DFT results

According to DFT (r2SCAN), Ir2VTa [P4/mmm, tetragonal] has a sizes of spin moments (with spin-orbit coupling, V) of 0.84 μB.

At the r2SCAN+U level, RbPuF4 [Pnma] shows an electrons per atom (filled shells, F 2p) of 5.6 and a band centre from the valence band top (filled shells, F 2p) of -5.31 eV.

At the DFT (r2SCAN) level, Ni6ScSi4 [P-6m2, hexagonal] shows a mean Bader basin volume (Sc) of 10.5 Å³, a mean Bader basin volume (Ni) of 12.2 Å³ and a mean Bader basin volume (Si) of 12.2 Å³.

At the r2SCAN+rVV10 level, BiRbGeS4 [P21/c, monoclinic] shows a field gradient Vzz (Rb) of 2.25 ×10²¹ V/m², a field gradient's asymmetry (Rb) of 0.27, a quadrupole coupling size (Rb) of 7.25 MHz, a highest NQR line (Rb) of 3.67 MHz, a field gradient Vzz (Bi) of 10.5 ×10²¹ V/m² and a field gradient's asymmetry (Bi) of 0.10.

At the DFT (r2SCAN) level, Mg2Zr2NiPtZn2 [P-4m2] shows a states at Fermi level with spin-orbit coupling of 0.45 per eV per atom and a cohesive energy with spin-orbit coupling of 3.91 eV/atom.

At the DFT (r2SCAN) level, Al6Ga2Ni [Immm, orthorhombic] shows a mean Bader charge (Ni) of -3.95 e, a mean Bader charge (Ga) of -2.47 e and a mean Bader charge (Al) of 1.48 e.

According to hybrid DFT (HSE06), OsSr2N2 [C2/m, monoclinic] has a theoretical band gap of 0.19 eV.

At the r2SCAN+U level, Sn3Mn3Te2O16 [Cm, monoclinic] shows an energy above hull of 140 meV/atom, a density of 5.57 g/cm³ and a formation energy with spin-orbit coupling of -1.599 eV/atom.

According to r2SCAN shifted to the HSE06 gap + SOC, CsPbPO4 [Pnma] has a refractive index at 589 nm (along a) of 1.86, a refractive index at 589 nm (along b) of 1.85 and a refractive index at 589 nm (along c) of 1.84.

At the r2SCAN+U+rVV10 level, Fe7Sb10O18Cl8 [P-1, triclinic] shows a bulk over shear modulus of 2.34, a longitudinal sound speed of 3.37 km/s, a transverse sound speed of 1.76 km/s, a mean sound speed of 1.97 km/s, a Debye temperature of 225 K and a minimum lattice thermal conductivity of 0.57 W/(m K).

At the DFT (r2SCAN) level, RuCoFeGe [F-43m, cubic] (remark: metallic, and in good metals electrons carry most of the heat) shows a bulk over shear modulus of 2.74, a longitudinal sound speed of 5.90 km/s, a transverse sound speed of 2.92 km/s, a mean sound speed of 3.28 km/s, a Debye temperature of 421 K and a minimum lattice thermal conductivity of 1.2 W/(m K).

According to DFT (r2SCAN), Rh3SmC [Pm-3m, cubic] has an absorption of a small sphere in water (400 to 700 nm) of 10 μm²/μm³ and an absorption of a small sphere in water (700 to 1350 nm) of 3.6 μm²/μm³.

At the DFT (r2SCAN) level, AlInAg2Pd2Zr2 [P-4m2, tetragonal] shows a formation energy of -0.50 eV/atom.

According to hybrid DFT (HSE06), C14H26N4O8S [P1, triclinic] has a theoretical band gap of 6.24 eV.

According to r2SCAN+rVV10 shifted to the HSE06 gap, SnTl2I4 [Cmmm, orthorhombic] has a refractive index at long wavelengths of 2.36, an electronic permittivity of 5.56, a refractive index at 589 nm of 2.56, a birefringence at long wavelengths of 0.018, a birefringence at 589 nm of 0.034 and an onset of direct absorption at 1 per μm of 3.04 eV.

At the r2SCAN+rVV10 level, C14H18Cl4 [P21/c, monoclinic] shows a nearest neighbours (C–H) of 1.08 Å, a nearest neighbours (C–C) of 1.39 Å and a nearest neighbours (C–Cl) of 1.81 Å.

At the DFT (r2SCAN) level, NbSc2 [C2/m, monoclinic] shows a plasma frequency of 2.44 eV, a rms Fermi velocity of 2.42 ×10⁵ m/s, a resistivity times mean free path of 21.3 ×10⁻¹⁶ Ω m², a lowest plasma frequency of 1.90 eV, a highest plasma frequency of 3.21 eV and a resistivity times mean free path along best axis of 12.7 ×10⁻¹⁶ Ω m².

According to r2SCAN+rVV10, Cu4La4Cs2S9 [C2/m, monoclinic] has an electron density of states mass of 1.4 m_e, an effective density of conduction states at 300 K of 4.2e+19 per cm³, a distance to the next conduction band of 1.06 eV, a hole mass of 1.7 m_e, a hole density of states mass of 2.1 m_e and an effective density of valence states at 300 K of 7.5e+19 per cm³.

According to r2SCAN+rVV10, MnP2S6 [C2, monoclinic] has a field gradient Vzz (Mn) of -0.73 ×10²¹ V/m², a field gradient's asymmetry (Mn) of 0.42, a quadrupole coupling size (Mn) of 5.82 MHz, a highest NQR line (Mn) of 1.69 MHz, a field gradient Vzz (P) of -0.92 ×10²¹ V/m² and a field gradient's asymmetry (P) of 0.21.

At the r2SCAN+rVV10 level, Re2YbO8 [P-3m1, trigonal] shows a theoretical band gap of 0.23 eV.

At the DFT (r2SCAN) level, Cu5Si [Cmmm] shows a mean Bader charge (Cu) of -0.02 e and a mean Bader charge (Si) of 0.08 e.

According to DFT (r2SCAN), RhCoLa2Ge4 [Amm2, orthorhombic] has an electrons per atom (filled shells, La 5d) of 2.2, a band centre from the Fermi level (filled shells, La 5d) of -2.58 eV, an electrons per atom (filled shells, La 4f) of 0.2, a band centre from the Fermi level (filled shells, La 4f) of -1.68 eV, an electrons per atom (filled shells, Co 3d) of 7.9 and a band centre from the Fermi level (filled shells, Co 3d) of -1.67 eV.

According to DFT (r2SCAN), SnRh3La3 [Cmcm, orthorhombic] has an electrons per atom (filled shells, Sn 5s) of 1.3, a band centre from the Fermi level (filled shells, Sn 5s) of -7.87 eV, an electrons per atom (filled shells, Sn 5p) of 2.7 and a band centre from the Fermi level (filled shells, Sn 5p) of -2.67 eV.

At the r2SCAN+rVV10 level, Bi3RhTe [P21/m, monoclinic] shows a formation energy of -0.16 eV/atom.